DFT results

compound  symmetry  case  theory  remark  drop in κ<sub>lat</sub> at T = 300 K [%]  defect contribution to the thermal resistivity at 300 K [m K/kW]
zinc blende AsGa  F-43m  manganese interstitial (Mn<sub>i</sub>), charge +2, 5 unpaired electrons, no free-carrier scattering, 1e20 defects/cm³  PBEsol (partly with r2SCAN force constants) + T-matrix and Boltzmann transport  the same calculation in r2SCAN missed its lab check on dopants that give free carriers; the defect's scattering is probably a little low; leaves out scattering by the defect's spin or reorientation  27  10
4H-CSi  -  tungsten at the silicon position (W<sub>Si</sub>), 4H polytype, quasi-cubic (k) Si site, charge +1, 1 unpaired electron, no free-carrier scattering, 1e20 defects/cm³, averaged over directions  r2SCAN + T-matrix and Boltzmann transport  this method missed its lab check on dopants that give free carriers; the defect's scattering is probably a little low; leaves out scattering by the defect's spin or reorientation; rough, as its electronic state depends on the k-points  72  6.0